Relaxed structures from a DFT study of an Al vacancy near the interface of Al2O3 on Al0.25Ga0.75N(0001)

They can include metastable forms and reference structures, such as a clean host or a free molecule. Learned potentials proposed many of the starting structures, and made any amorphous part.

A periodic cell (Al70Ga56H4N75O79, charge +3), relaxed in r2SCAN:
284
Lattice="11.4785 0 0 -0.4415 11.47 0 -0.3357 -0.4538 23.5157" pbc="T T T"
N 3.493 0.889 0.014
N 8.713 2.404 0.144
N 5.577 3.179 0.059
N 2.531 4.006 0.113
N 10.942 4.805 0.096
N 7.836 5.497 0.075
N 0.8 10.092 0.072
N 0.351 1.683 0.207
N 4.71 6.292 0.202
N 6.914 8.592 0.191
N 6.529 0.165 0.316
N 1.736 7.083 0.268
N 10.034 7.844 0.327
N 3.947 9.331 0.251
N 9.107 10.923 0.345
Al 5.174 1.463 0.71
Ga 2.192 2.187 0.674
Ga 10.459 3.024 0.698
Ga 7.341 3.723 0.668
Ga 4.325 4.469 0.745
Ga 2.572 10.624 0.724
Ga 1.215 5.257 0.764
Ga 9.562 6.001 0.784
Ga 6.532 6.762 0.767
Al 3.487 7.575 0.826
Ga 0.35 8.342 0.817
Al 5.661 9.837 0.846
Ga 10.95 11.331 0.778
Al 8.268 0.73 0.854
Ga 8.655 9.081 0.876
N 5.164 1.396 2.676
N 2.16 2.179 2.681
N 10.497 2.989 2.678
N 7.394 3.726 2.696
N 4.315 4.494 2.727
N 1.235 5.309 2.743
N 6.515 6.794 2.739
N 3.395 7.563 2.728
N 5.657 9.896 2.749
N 2.557 10.669 2.712
N 8.22 0.697 2.754
N 9.602 6.017 2.758
N 0.385 8.294 2.779
N 8.709 9.076 2.811
N 10.936 11.364 2.778
Ga 0.362 1.736 3.208
Al 6.483 0.188 3.324
Al 3.443 0.931 3.292
Ga 8.727 2.486 3.324
Ga 5.635 3.197 3.302
Ga 2.55 3.997 3.29
Ga 10.946 4.765 3.335
Ga 7.824 5.502 3.34
Ga 4.747 6.285 3.334
Al 1.684 7.045 3.348
Ga 3.872 9.36 3.326
Ga 0.835 10.08 3.309
Ga 9.104 10.877 3.298
Ga 10.061 7.8 3.354
Ga 6.933 8.568 3.385
N 6.507 0.187 5.242
N 0.31 1.728 5.218
N 3.384 0.897 5.251
N 8.808 2.47 5.331
N 5.648 3.212 5.283
N 2.536 3.988 5.285
N 10.935 4.709 5.324
N 7.812 5.535 5.311
N 4.785 6.312 5.308
N 1.663 7.051 5.26
N 10.031 7.831 5.327
N 3.827 9.397 5.298
N 0.82 10.117 5.326
N 9.14 10.829 5.329
N 6.978 8.556 5.354
Ga 11.366 -0.088 5.465
Ga 2.081 2.204 5.755
Al 10.537 2.965 5.838
Ga 8.264 0.687 5.893
Ga 5.162 1.441 5.889
Ga 7.421 3.731 5.911
Ga 4.325 4.507 5.875
Ga 1.221 5.28 5.92
Ga 9.599 6.016 5.903
Al 6.524 6.792 5.893
Ga 3.431 7.583 5.898
Ga 0.332 8.312 5.909
Al 8.721 9.058 5.9
Ga 5.628 9.866 5.892
Al 2.541 10.631 5.901
N 5.056 1.456 7.848
N 4.241 4.46 7.822
N 6.532 6.767 7.788
N 8.747 9.057 7.807
N 5.591 9.884 7.849
N 2.528 10.619 7.821
N 8.273 0.693 7.866
N 1.685 2.313 7.941
N 10.825 2.82 7.857
N 7.505 3.648 7.871
N 1.262 5.292 7.897
N 9.636 5.973 7.855
N 3.44 7.638 7.86
N 0.326 8.319 7.872
N 0.399 1.915 8.113
Ga 5.633 3.229 8.445
Ga 4.751 6.28 8.418
Ga 6.915 8.561 8.446
Ga 6.416 0.208 8.515
Al 8.805 2.385 8.499
Al 2.525 4.049 8.497
Ga 10.981 4.77 8.539
Ga 7.853 5.492 8.482
Ga 1.71 7.053 8.525
Ga 10.051 7.756 8.537
Al 3.895 9.37 8.476
Ga 3.298 0.916 8.559
Ga 8.858 10.759 8.61
Ga 1.033 9.849 8.692
N 4.763 6.271 10.328
N 8.808 2.446 10.35
N 5.612 3.268 10.365
N 2.642 3.961 10.375
N 7.817 5.523 10.419
N 6.938 8.693 10.367
N 3.851 9.422 10.359
N 9.228 10.853 10.431
N 6.456 0.214 10.458
N 3.342 0.903 10.482
N 10.889 4.671 10.473
N 1.695 7.031 10.482
N 10.066 7.733 10.464
N 0.855 10.023 10.54
N 0.291 1.646 10.735
Ga 7.416 3.702 10.925
Ga 1.243 5.195 10.927
Al 4.385 4.551 10.996
Ga 6.5 6.844 10.984
Ga 3.503 7.596 10.997
Ga 8.748 9.062 11.044
Al 5.598 9.908 11.012
Ga 8.277 0.686 11.097
Ga 5.112 1.527 11.051
Ga 2.04 2.224 11.129
Al 10.479 2.905 11.108
Ga -0.05 -0.156 11.243
Ga 9.538 5.98 11.213
Ga 0.327 8.22 11.216
Al 2.57 10.607 11.155
H 8.351 0.569 12.617
O 7.345 3.334 12.738
O 4.761 4.766 12.74
O 1.174 5.008 12.733
O 6.612 7.358 12.726
O 5.327 9.921 12.737
O 4.732 2.027 12.846
O 3.886 7.477 12.782
O 9.075 8.943 12.838
O 10.382 3.032 12.913
O 2.593 10.781 12.918
O 1.896 2.475 13.034
O 9.01 6.093 13.02
O -0.234 10.673 12.999
O 0.245 7.856 13.071
Al 5.703 3.385 13.642
Al 8.162 7.633 13.597
Al 0.504 3.59 13.714
Al 5.332 8.303 13.723
Al 8.749 2.87 13.801
Al 4.012 6.028 13.816
Al 0.861 6.37 13.831
Al 4.164 10.755 13.869
Al 3.327 2.176 14.024
Al 10.579 9.172 14.006
Al 1.14 11.143 14.215
O 8.699 1.268 14.603
O -0.346 5.327 14.603
O 2.435 6.164 14.669
O 5.566 0.42 14.824
O 4.181 3.551 14.846
Al 9.357 5.7 14.829
O 6.976 8.569 14.765
O 5.125 6.781 14.918
O 4.252 9.313 14.879
O 3.123 0.666 14.991
O 9.628 7.6 14.989
O 0.446 0.799 15.066
O 6.733 2.921 15.075
O 9.047 3.956 15.1
O 0.748 9.63 15.132
O 9.476 10.194 15.132
Al 10.171 0.449 15.274
O 0.884 3.358 15.435
Al 7.067 1.09 15.453
O 7.543 5.865 15.513
Al 8.002 9.558 15.869
Al 6.524 7.238 16.03
Al 7.511 4.152 16.202
Al 4.536 0.763 16.373
Al -0.098 4.748 16.359
Al 2.375 6.365 16.44
O 7.277 11.029 16.432
Al 0.558 1.937 16.571
Al 4.356 3.876 16.596
Al 4.043 9.042 16.574
O 2.533 8.111 16.747
O 10.31 1.304 16.785
O 9.761 5.699 16.828
Al 0.999 9.106 16.79
O 0.743 6.181 16.852
Al 9.66 7.479 16.93
O 6.163 1.368 17.047
O 7.998 8.17 16.987
O 3.814 2.276 17.118
O 5.937 4.444 17.221
O 5.32 7.951 17.231
O 3.268 5.117 17.307
O 10.81 8.79 17.311
O 3.967 10.674 17.311
O -0.2 3.426 17.576
O 8.489 3.718 17.692
Al 7.162 0.315 17.956
O 1.525 1.338 18.006
Al 9.611 2.398 17.971
O 1.576 9.813 18.372
Al 9.079 5.258 18.576
O 8.489 1.123 18.675
Al 3.248 2.234 18.794
O 9.73 7.116 18.877
Al 5.889 4.556 19.043
Al 5.072 7.588 18.953
Al 10.281 9.227 18.979
Al 1.524 -0.079 19.107
O 5.904 10.722 19.104
O 2.107 3.596 19.236
Al 2.924 5.229 19.25
O 8.686 10.029 19.233
Al 4.091 10.579 19.225
O -0.628 10.936 19.184
O 4.649 5.926 19.32
O 3.749 8.738 19.283
Al 0.281 3.361 19.353
O 1.681 6.571 19.355
O 3.4 0.535 19.484
O 10.56 2.066 19.497
O 4.785 3.197 19.514
O 10.637 4.842 19.54
Al 1.95 8.373 19.529
Al 9.85 0.399 19.576
O 7.518 5.139 19.58
Al -0.177 6.587 19.706
Al 7.106 9.615 19.732
O 6.501 8.018 19.814
O 0.117 8.445 19.964
O 1.581 -0.339 21.03
O 6.693 1.973 21.224
O 0.539 3.514 21.235
O 3.03 5.054 21.18
O 3.99 10.537 21.202
O 9.295 0.532 21.307
O 3.411 2.211 21.441
Al 5.215 2.851 21.375
O 5.784 4.667 21.431
O 2.044 8.587 21.356
Al 3.188 0.383 21.527
O 8.914 3.767 21.473
Al 7.577 5.048 21.497
O 10.827 6.305 21.473
O 7.224 9.68 21.511
O 8.013 6.84 21.616
O 4.823 7.558 21.606
O 10.018 9.204 21.642
Al 0.469 9.519 21.613
Al 8.318 2.037 21.747
Al 2.237 3.56 21.73
Al 10.579 4.474 21.668
Al 6.62 7.992 21.744
Al 4.465 5.813 21.837
Al 3.672 8.922 21.888
Al 9.622 7.464 22.005
Al 8.738 10.397 22.024
H 0.007 1.195 22.699
H 6.214 -0.309 22.804
H 1.372 6.654 22.761

A periodic cell (Al70Ga56H4N75O79, charge +3), relaxed in r2SCAN:
284
Lattice="11.4785 0 0 -0.4415 11.47 0 -0.3357 -0.4538 23.5157" pbc="T T T"
N 3.492 0.88 0.001
N 5.573 3.172 0.041
N 8.715 2.4 0.148
N 2.531 3.999 0.099
N 10.94 4.795 0.102
N 7.833 5.492 0.067
N 0.799 10.085 0.067
N 0.349 1.677 0.211
N 4.708 6.286 0.192
N 6.914 8.585 0.184
N 3.946 9.322 0.243
N 6.527 0.156 0.299
N 1.735 7.077 0.258
N 10.034 7.838 0.321
N 9.11 10.915 0.339
Al 5.171 1.455 0.699
Ga 2.196 2.18 0.666
Ga 10.461 3.015 0.708
Ga 7.333 3.72 0.653
Ga 4.321 4.462 0.736
Ga 2.573 10.618 0.719
Al 8.265 0.717 0.839
Ga 1.221 5.251 0.754
Ga 9.557 5.998 0.775
Ga 6.528 6.757 0.759
Al 3.486 7.568 0.819
Ga 0.351 8.334 0.813
Al 5.659 9.83 0.836
Ga 10.952 11.323 0.777
Ga 8.654 9.074 0.87
N 8.214 0.681 2.737
N 5.166 1.389 2.659
N 2.172 2.171 2.658
N 10.501 2.976 2.716
N 7.381 3.727 2.679
N 4.313 4.488 2.71
N 1.24 5.303 2.728
N 6.513 6.79 2.73
N 3.393 7.554 2.72
N 5.654 9.886 2.737
N 2.558 10.661 2.7
N 9.595 6.018 2.751
N 0.387 8.284 2.776
N 8.709 9.073 2.805
N 10.941 11.357 2.78
Ga 0.402 1.719 3.214
Al 6.475 0.177 3.312
Al 3.446 0.925 3.3
Ga 8.693 2.471 3.28
Ga 5.621 3.188 3.293
Ga 2.553 3.98 3.298
Ga 10.954 4.785 3.3
Ga 7.818 5.499 3.331
Ga 4.745 6.275 3.326
Al 1.687 7.034 3.345
Ga 10.061 7.801 3.349
Ga 3.87 9.351 3.319
Ga 0.844 10.069 3.307
Ga 9.105 10.874 3.291
Ga 6.932 8.564 3.378
N 6.509 0.17 5.226
N 3.398 0.879 5.223
N 0.338 1.722 5.237
N 8.765 2.459 5.303
N 5.636 3.204 5.27
N 2.537 3.977 5.255
N 10.928 4.718 5.318
N 7.809 5.532 5.305
N 4.789 6.306 5.297
N 1.659 7.031 5.261
N 10.031 7.83 5.325
N 6.983 8.551 5.345
N 3.829 9.379 5.288
N 0.826 10.106 5.325
N 9.144 10.831 5.323
Ga 11.378 -0.092 5.446
Al 10.505 2.958 5.563
Ga 8.252 0.671 5.881
Ga 5.157 1.424 5.883
Ga 2.13 2.194 5.926
Ga 7.392 3.734 5.894
Ga 4.309 4.501 5.869
Ga 1.237 5.244 5.909
Ga 9.59 6.021 5.892
Al 6.52 6.792 5.886
Ga 3.432 7.57 5.89
Ga 0.34 8.302 5.907
Al 8.721 9.061 5.89
Ga 5.624 9.854 5.881
Al 2.555 10.631 5.897
N 5.13 1.433 7.839
N 2.129 2.261 7.833
N 4.262 4.499 7.817
N 6.537 6.78 7.784
N 8.747 9.078 7.801
N 5.591 9.859 7.841
N 2.56 10.595 7.815
N 8.252 0.685 7.859
N 10.655 2.673 7.947
N 7.447 3.681 7.859
N 1.248 5.212 7.901
N 9.609 6.006 7.85
N 3.436 7.615 7.855
N 0.338 8.294 7.874
N -0.085 1.821 8.255
Ga 5.586 3.226 8.438
Ga 4.758 6.278 8.418
Ga 6.916 8.562 8.445
Ga 6.403 0.173 8.515
Ga 3.324 0.947 8.527
Al 2.571 3.941 8.485
Ga 7.829 5.507 8.488
Ga 1.723 7.012 8.517
Ga 10.046 7.801 8.535
Al 3.893 9.354 8.468
Al 8.556 2.375 8.557
Ga 10.976 4.962 8.62
Ga 8.849 10.772 8.617
Ga 1.076 9.828 8.683
N 4.765 6.267 10.332
N 8.772 2.449 10.369
N 5.602 3.26 10.366
N 2.652 3.955 10.388
N 7.811 5.526 10.425
N 6.938 8.691 10.368
N 3.851 9.405 10.356
N 9.219 10.855 10.437
N 6.457 0.199 10.462
N 3.355 0.88 10.48
N 10.879 4.672 10.489
N 1.69 7.013 10.475
N 10.062 7.733 10.463
N 0.854 10.015 10.53
N 0.267 1.648 10.728
Ga 1.272 5.173 10.938
Ga 7.384 3.719 10.954
Al 4.378 4.546 11.002
Ga 6.49 6.849 10.989
Ga 3.5 7.586 10.995
Ga 8.741 9.062 11.049
Al 5.589 9.898 11.017
Ga 8.259 0.667 11.121
Ga 5.101 1.514 11.051
Ga 2.043 2.204 11.089
Al 10.457 2.898 11.119
Al 2.574 10.604 11.148
Ga -0.05 -0.162 11.238
Ga 9.519 5.994 11.233
Ga 0.33 8.215 11.211
H 8.351 0.567 12.638
O 4.758 4.761 12.748
O 1.155 4.993 12.739
O 6.602 7.361 12.731
O 5.314 9.918 12.741
O 7.334 3.34 12.755
O 3.875 7.471 12.783
O 9.067 8.936 12.84
O 4.733 2.018 12.852
O 10.365 3.028 12.917
O 2.579 10.761 12.916
O 1.885 2.453 13.019
O 8.993 6.09 13.029
O -0.243 10.665 12.993
O 0.235 7.843 13.064
Al 8.15 7.633 13.607
Al 5.69 3.377 13.654
Al 0.505 3.564 13.707
Al 5.318 8.303 13.727
Al 8.736 2.869 13.815
Al 4.004 6.025 13.817
Al 0.849 6.36 13.833
Al 4.147 10.755 13.874
Al 3.318 2.164 14.012
Al 10.572 9.165 14.006
Al 1.134 11.132 14.206
O 8.693 1.264 14.609
O -0.36 5.328 14.609
O 2.426 6.155 14.667
O 5.563 0.41 14.829
O 4.169 3.537 14.848
Al 9.347 5.698 14.84
O 6.966 8.568 14.771
O 5.115 6.779 14.92
O 4.239 9.309 14.881
O 3.124 0.651 14.981
O 9.616 7.599 14.992
O 0.442 0.79 15.064
O 6.727 2.914 15.083
O 9.04 3.954 15.11
O 0.736 9.619 15.127
O 9.467 10.189 15.131
Al 10.167 0.442 15.275
O 0.876 3.349 15.43
Al 7.061 1.082 15.459
O 7.532 5.861 15.519
Al 7.996 9.554 15.874
Al 6.514 7.235 16.034
Al 7.502 4.147 16.209
Al 4.532 0.756 16.375
Al -0.105 4.741 16.356
Al 2.367 6.357 16.439
O 7.274 11.027 16.438
Al 0.554 1.929 16.57
Al 4.348 3.866 16.598
Al 4.034 9.035 16.576
O 2.524 8.103 16.744
O 10.307 1.297 16.785
O 9.752 5.697 16.831
Al 0.99 9.099 16.787
O 0.737 6.17 16.856
Al 9.651 7.476 16.936
O 7.989 8.167 16.992
O 6.157 1.362 17.052
O 3.806 2.266 17.12
O 5.929 4.436 17.224
O 5.312 7.946 17.233
O 3.262 5.11 17.306
O 10.803 8.785 17.31
O 3.962 10.667 17.311
O -0.205 3.419 17.573
O 8.484 3.712 17.695
Al 7.158 0.312 17.961
O 1.519 1.33 18.003
Al 9.607 2.393 17.97
O 1.571 9.806 18.366
Al 9.076 5.253 18.577
O 8.486 1.12 18.677
Al 3.25 2.227 18.799
O 9.725 7.112 18.879
Al 5.885 4.548 19.047
Al 5.068 7.581 18.954
Al 10.279 9.223 18.981
Al 1.521 -0.085 19.103
O 5.901 10.715 19.105
O 2.104 3.588 19.236
Al 2.919 5.223 19.247
O 8.684 10.026 19.23
Al 4.089 10.572 19.223
O -0.631 10.93 19.183
Al 0.278 3.355 19.35
O 4.645 5.918 19.319
O 3.744 8.732 19.279
O 1.677 6.564 19.352
O 3.396 0.526 19.48
O 10.557 2.061 19.496
O 4.785 3.187 19.514
O 10.634 4.837 19.536
Al 1.946 8.367 19.525
Al 9.849 0.394 19.574
O 7.516 5.135 19.579
Al -0.179 6.58 19.703
Al 7.105 9.608 19.728
O 6.501 8.011 19.809
O 0.115 8.437 19.961
O 1.578 -0.347 21.025
O 6.697 1.968 21.223
O 0.534 3.507 21.232
O 3.027 5.049 21.173
O 3.988 10.53 21.196
O 9.297 0.527 21.308
O 3.407 2.202 21.43
Al 5.215 2.841 21.38
O 5.783 4.661 21.422
O 2.042 8.58 21.351
Al 3.184 0.375 21.522
O 8.914 3.762 21.472
Al 7.575 5.042 21.493
O 10.826 6.295 21.472
O 7.224 9.673 21.506
O 8.013 6.834 21.611
O 4.823 7.552 21.597
O 10.018 9.196 21.635
Al 0.468 9.512 21.611
Al 8.322 2.032 21.746
Al 2.235 3.552 21.72
Al 10.578 4.466 21.669
Al 6.619 7.985 21.739
Al 4.463 5.807 21.828
Al 3.67 8.915 21.882
Al 9.622 7.457 22
Al 8.739 10.389 22.019
H -0.006 1.194 22.703
H 6.21 -0.32 22.787
H 1.372 6.652 22.752

A periodic cell (Al70Ga56H4N75O79, charge +3), relaxed in r2SCAN:
284
Lattice="11.4785 0 0 -0.4415 11.47 0 -0.3357 -0.4538 23.5157" pbc="T T T"
N 3.484 0.889 0.026
N 5.573 3.18 0.041
N 8.706 2.404 0.131
N 2.524 4.002 0.125
N 10.933 4.807 0.086
N 7.832 5.5 0.063
N 0.794 10.091 0.064
N 0.35 1.686 0.21
N 4.707 6.294 0.193
N 6.913 8.593 0.186
N 3.944 9.328 0.247
N 6.527 0.162 0.301
N 1.73 7.087 0.263
N 10.032 7.848 0.322
N 9.106 10.923 0.332
Al 5.178 1.462 0.694
Ga 2.184 2.185 0.684
Ga 10.449 3.028 0.689
Ga 7.339 3.726 0.656
Ga 4.327 4.472 0.731
Ga 2.564 10.613 0.718
Al 8.268 0.727 0.844
Ga 1.201 5.265 0.754
Ga 9.556 6.006 0.78
Ga 6.531 6.765 0.761
Al 3.482 7.573 0.821
Ga 0.344 8.345 0.821
Al 5.659 9.837 0.84
Ga 10.945 11.33 0.771
Ga 8.654 9.086 0.874
N 8.22 0.691 2.736
N 5.174 1.396 2.657
N 2.147 2.177 2.738
N 10.48 2.997 2.66
N 7.382 3.736 2.673
N 4.319 4.501 2.713
N 1.22 5.321 2.729
N 9.595 6.023 2.747
N 6.514 6.801 2.732
N 3.388 7.558 2.725
N 5.651 9.894 2.742
N 2.55 10.654 2.703
N 0.38 8.304 2.783
N 8.709 9.085 2.806
N 10.931 11.366 2.76
Al 3.467 0.904 3.248
Ga 0.305 1.729 3.21
Ga 2.549 4.037 3.247
Al 6.493 0.183 3.314
Ga 8.707 2.488 3.314
Ga 5.635 3.2 3.288
Ga 10.929 4.766 3.34
Ga 7.822 5.504 3.337
Ga 4.752 6.293 3.326
Al 1.673 7.051 3.348
Ga 3.871 9.352 3.32
Ga 0.819 10.093 3.324
Ga 9.109 10.884 3.311
Ga 10.053 7.804 3.356
Ga 6.938 8.575 3.381
N 6.509 0.18 5.232
N 3.414 0.873 5.221
N 0.279 1.748 5.254
N 8.765 2.476 5.274
N 5.633 3.214 5.269
N 2.541 4.008 5.276
N 10.921 4.72 5.302
N 7.807 5.542 5.305
N 4.79 6.316 5.302
N 1.654 7.043 5.264
N 10.026 7.844 5.324
N 6.984 8.566 5.349
N 3.83 9.385 5.295
N 0.82 10.131 5.336
N 9.143 10.843 5.325
Ga 2.095 2.2 5.411
Ga 11.362 -0.075 5.574
Ga 8.268 0.707 5.891
Ga 5.183 1.44 5.866
Al 10.464 2.996 5.936
Ga 7.413 3.736 5.908
Ga 4.333 4.515 5.857
Ga 1.188 5.266 5.916
Ga 9.596 6.024 5.914
Al 6.532 6.804 5.887
Ga 3.423 7.572 5.89
Ga 0.325 8.317 5.907
Al 8.725 9.078 5.908
Ga 5.631 9.864 5.89
Al 2.55 10.619 5.894
N 5.134 1.454 7.834
N 10.382 2.997 7.777
N 4.279 4.497 7.81
N 6.546 6.809 7.783
N 8.763 9.109 7.814
N 2.566 10.583 7.822
N 8.278 0.716 7.866
N 7.409 3.691 7.868
N 1.229 5.232 7.901
N 9.62 6.027 7.861
N 3.421 7.602 7.857
N 0.329 8.332 7.872
N 5.589 9.878 7.852
N 0.001 0.205 8.053
N 0.415 1.24 8.354
Ga 4.799 6.326 8.419
Ga 6.957 8.598 8.447
Ga 6.514 0.184 8.513
Al 8.758 2.468 8.477
Ga 5.632 3.245 8.467
Ga 10.871 4.669 8.521
Ga 7.85 5.511 8.473
Ga 1.66 7.061 8.518
Ga 10.04 7.777 8.536
Al 3.905 9.312 8.475
Al 2.655 4.338 8.607
Ga 8.975 10.833 8.59
Ga 3.646 0.673 8.671
Ga 0.977 9.912 8.677
N 4.757 6.264 10.33
N 8.764 2.444 10.361
N 5.596 3.264 10.387
N 2.638 3.963 10.393
N 7.803 5.528 10.418
N 6.934 8.695 10.371
N 3.845 9.405 10.36
N 6.445 0.202 10.459
N 3.366 0.879 10.51
N 10.858 4.674 10.485
N 1.68 7.016 10.475
N 10.056 7.745 10.468
N 0.849 10.02 10.549
N 9.22 10.866 10.456
N 0.28 1.621 10.746
Ga 7.412 3.709 10.943
Ga 1.181 5.195 10.937
Al 4.398 4.553 11.034
Ga 6.502 6.853 10.985
Ga 3.486 7.579 11.002
Ga 8.742 9.079 11.046
Al 5.593 9.9 11.019
Ga 8.272 0.69 11.105
Ga 5.148 1.529 11.101
Ga 2.025 2.205 11.116
Al 10.455 2.895 11.081
Ga 9.528 5.986 11.209
Ga 0.314 8.22 11.213
Al 2.554 10.565 11.181
Ga -0.068 -0.174 11.282
H 8.282 0.571 12.628
O 1.188 4.998 12.742
O 6.595 7.361 12.729
O 5.308 9.919 12.742
O 7.332 3.346 12.76
O 4.758 4.77 12.765
O 3.868 7.471 12.787
O 9.066 8.943 12.844
O 4.733 2.029 12.872
O 10.379 3.017 12.904
O 2.583 10.768 12.933
O 1.901 2.465 13.021
O 8.994 6.096 13.021
O -0.239 10.657 13.023
O 0.242 7.846 13.07
Al 8.149 7.634 13.595
Al 5.701 3.39 13.67
Al 0.496 3.577 13.705
Al 5.32 8.301 13.73
Al 8.753 2.865 13.795
Al 3.997 6.03 13.833
Al 0.855 6.364 13.835
Al 4.154 10.753 13.884
Al 3.317 2.177 14.037
Al 10.568 9.157 14.016
Al 1.134 11.131 14.231
O 8.694 1.269 14.613
O -0.356 5.322 14.599
O 2.425 6.163 14.683
O 5.563 0.413 14.835
Al 9.346 5.698 14.824
O 6.967 8.568 14.769
O 4.168 3.554 14.857
O 5.115 6.783 14.925
O 4.241 9.307 14.888
O 3.121 0.661 14.996
O 9.626 7.598 14.992
O 0.443 0.793 15.072
O 6.717 2.917 15.1
O 9.039 3.953 15.097
O 0.747 9.618 15.144
O 9.471 10.189 15.142
Al 10.165 0.444 15.28
O 0.878 3.349 15.426
Al 7.063 1.088 15.463
O 7.533 5.862 15.515
Al 7.995 9.555 15.875
Al 6.518 7.236 16.036
Al 7.507 4.151 16.209
Al 4.534 0.759 16.383
Al -0.109 4.742 16.353
O 7.273 11.028 16.44
Al 2.364 6.358 16.453
Al 0.553 1.933 16.573
Al 4.354 3.874 16.608
Al 4.036 9.035 16.584
O 10.307 1.298 16.791
O 9.751 5.694 16.826
O 2.527 8.103 16.763
Al 0.994 9.1 16.801
O 0.731 6.171 16.858
Al 9.656 7.474 16.932
O 7.992 8.165 16.99
O 6.157 1.362 17.059
O 3.809 2.272 17.122
O 5.933 4.447 17.232
O 5.315 7.947 17.238
O 3.263 5.113 17.316
O 10.805 8.784 17.315
O 3.96 10.669 17.316
O -0.203 3.422 17.573
O 8.486 3.715 17.694
Al 7.159 0.312 17.965
O 1.521 1.334 18.007
Al 9.607 2.395 17.972
O 1.574 9.812 18.376
Al 9.075 5.256 18.577
O 8.485 1.124 18.678
Al 3.241 2.231 18.797
O 9.726 7.11 18.877
Al 5.068 7.585 18.959
Al 10.276 9.223 18.983
Al 1.52 -0.081 19.109
Al 5.884 4.555 19.055
O 5.899 10.717 19.108
O 2.1 3.592 19.237
O 8.681 10.028 19.225
Al 4.087 10.578 19.229
O -0.631 10.931 19.186
Al 2.919 5.223 19.255
O 4.641 5.925 19.332
O 3.747 8.737 19.289
Al 0.278 3.357 19.351
O 1.679 6.566 19.356
O 3.395 0.533 19.487
O 10.559 2.063 19.496
O 4.773 3.197 19.517
O 10.634 4.838 19.538
Al 1.947 8.369 19.53
Al 9.848 0.396 19.573
O 7.516 5.141 19.58
Al -0.18 6.583 19.703
Al 7.104 9.609 19.727
O 6.501 8.012 19.811
O 0.116 8.44 19.961
O 1.575 -0.34 21.032
O 6.687 1.969 21.212
O 0.534 3.51 21.236
O 3.023 5.048 21.185
O 3.984 10.539 21.207
O 9.292 0.53 21.301
O 3.401 2.206 21.445
Al 5.21 2.848 21.377
O 5.782 4.665 21.421
O 2.041 8.585 21.355
Al 3.179 0.382 21.529
O 8.908 3.765 21.464
Al 7.575 5.049 21.496
O 10.825 6.303 21.468
O 7.221 9.678 21.505
O 8.012 6.841 21.612
O 4.822 7.559 21.602
O 10.015 9.202 21.63
Al 0.464 9.516 21.61
Al 8.312 2.034 21.737
Al 2.229 3.554 21.736
Al 10.573 4.473 21.66
Al 6.619 7.991 21.743
Al 4.463 5.813 21.827
Al 3.669 8.921 21.885
Al 9.621 7.463 22.002
Al 8.736 10.395 22.016
H 0.019 1.202 22.702
H 6.214 -0.317 22.789
H 1.363 6.665 22.756
